First-principles data

r2SCAN+rVV10 run on SnBiSbS4 in R3m, sheet, 2 layers (remark: doubtful) finished: electron affinity (EA) = 5.3 eV
PBE0+D4 run on BN, S substituting for N in a sheet, 1 in 16 (remark: doubtful) finished: electron affinity (EA) = 1.6 eV
PBEsol run on NiAs-type CrSb in P63/mmc, (10-10) surface, 10.3 Å film finished: E_vac − EF = 4.9 eV
MS2 run on purple plague (gold dialuminide) in Fm-3m, (111) facet, 13.9 Å film finished: E_vac − EF = 4.3 eV
PBEsol run on Ta2V3CN4 in I4/mmm, (110) surface, 4.2 Å film finished: E_vac − EF = 3.5 eV
PBE run on FePd6Au in P4/mmm, Pt_Au center, 1 in 4 finished: average DOS within approximately ±0.4 eV of the Fermi level = 1.001 states/eV per atom, degree of spin polarisation around EF = -28.53 %, M_tot per cell = 19.92 μB, largest atomic spin magnetic moment = 3.304 μB
PBE run on wurtzite InSb in P63mc, (11-20) surface, 4.7 Å film finished: average nearest-neighbor distance ⟨dNN⟩ = 2.812 Å, z_max − z_min of the slab's atomic positions = 2.945 Å, smallest interatomic separation = 2.812 Å
PBEsol run on InAlNSb in R3m, neutral N vacancy, 28-atom cell (remark: doubtful) finished: average DOS within approximately ±0.4 eV of the Fermi level = 0.215 states/eV per atom
SCAN run on Cd2HgSeTe2(11-20) slab in P3m1, 9.0 Å film finished: calculated band gap Eg = 1.2 eV
rev-vdW-DF2 run on WMoSe3Te in P3m1, Cr_Mo center, 1 in 4 (remark: doubtful) finished: unit cell dimension a = 3.349 Å, c = 13.30 Å, ⟨d⟩ from the doped site to its 6 NNs = 2.553 Å, change in average atomic volume = -0.793 %
PBEsol run on ZrTi2N3 in P-3m1, V_Zr^{×} center, 24-atom cell finished: average DOS within approximately ±0.4 eV of the Fermi level = 0.351 states/eV per atom
r²SCAN run on CdPbSTe(11-20) slab in R3m, 6.3 Å film finished: average nearest-neighbor distance ⟨dNN⟩ = 2.681 Å, z_max − z_min of the slab's atomic positions = 5.352 Å, smallest interatomic separation = 2.515 Å
PBE run on GeSi3(001) slab in C2/m, 6.7 Å film, hydrogen-capped finished: ionization energy = 5.2 eV
PET-OMat-S (machine-learned potential) run on gallium(III) antimonide in I-4m2 finished: volume = 24 Å³/atom
PET-MAD-S 1.6+D3(BJ) (machine-learned potential) run on AlGa3P4 in P-43m finished: volume = 20 Å³/atom
PET-OMat-S (machine-learned potential) run on RuCoNiAl in F-43m finished: wavenumber of the lowest-lying optical phonon at the Brillouin zone centre (negative if imaginary) = 187.3 cm^-1